DFT results

Task: estimate the DFT-r2SCAN result for a neutral O vacancy in Ti2AlO (P63/mmc) (32-atom cell, from the pure elements).
Answer: formation energy 5.67 eV